r²SCAN+rVV10 predicts that Fe₂Te₃V (P2₁/m, monoclinic) has an iron 3d density of states at the Fermi energy per eV per iron atom of 0.28, a vanadium 3d density of states at the Fermi energy per eV per vanadium atom of 0.26, a tellurium 5s density of states at the Fermi energy per eV per tellurium atom of 0.001 and a tellurium 5p density of states at the Fermi energy per eV per tellurium atom of 0.069.
r2SCAN gives BaF₄GeO (Pbcm, orthorhombic) a barium electric field gradient (Vzz) of -5.84 ×10²¹ V/m², a barium electric field gradient (EFG) asymmetry parameter of 0.64, a magnitude of the Ba quadrupole coupling constant of 33.3 MHz, a highest Ba NQR frequency of 17.8 MHz, a germanium electric field gradient (Vzz) of 5.31 ×10²¹ V/m² and a germanium electric field gradient (EFG) asymmetry parameter of 0.60.